[r²SCAN+rVV10] Sc5SbTe4 in R-3m: Wulff-averaged surface energy = 0.88 J/m2, surface area fraction of the dominant form on the equilibrium crystal shape = 44 %, degree of flatness of the equilibrium particle shape = 1, elongation of the Wulff shape = 1.16, Wulff crystal sphericity = 0.93, formation energy at a particle size of 5 nm = -1.153 eV per atom
[r²SCAN] IrBe₈Zn₇S₁₆ in P1: E_f = -0.94 eV per atom
[r²SCAN+DMFT at 600 K with a fixed double counting] MnTa in Pm3̄m, double counting: fixed, kelvin: 600: minimum of the magnetic-ion character at the VBM and at the CBM (DMFT, 0 if gapless or if the gap is set by a wide band) = 0.00 %
[r²SCAN] Sm-type Gd, (0001) face: surface formation energy = 0.89 J/m2
[HSE06] Ga2Al2GeO8 in C2/m: calculated minimum vertical gap between the valence and conduction bands = 4.98 eV, bandgap calculated with spin–orbit coupling (SOC) = 4.92 eV
[r²SCAN+rVV10] Sb₃O₄F in P2₁/c: mass density = 5.39 g/cc, formation energy ΔE_cp relative to the most competing phases = 79 meV/atom, crystal binding energy relative to isolated atoms = 4.14 eV per atom
[the study of a defect (r²SCAN+rVV10, along one configuration coordinate)] ordered CdTe₀.₂₅Se₀.₇₅ in Pmm2, Sb atom occupying a Te lattice site (Sb_Te): full width at half maximum of the defect emission at 300 K = 0.27 eV, Huang-Rhys factor of the defect = 14.2
[r²SCAN] CoCu in P3m1: shear modulus = 76 GPa, elastic modulus (E) = 200 GPa
[r²SCAN+rVV10] AlCd₂AgSe₄ in I4̄2m: mass density = 5.33 g/cc, formation energy ΔE_cp relative to the most competing phases = -1 meV/atom, crystal binding energy relative to isolated atoms = 3.27 eV per atom
[r²SCAN] Nb2Au3 in I4/mmm, (001) surface: E_ads(F) from r2SCAN = 0.033 eV
[r²SCAN] half-Heusler NbRuSb in F-43m: B_0 = 182 GPa
[r²SCAN+rVV10] Mg2Ti2O5Cl2 in I4/mmm: mean atomic volume = 14.5 Å3/atom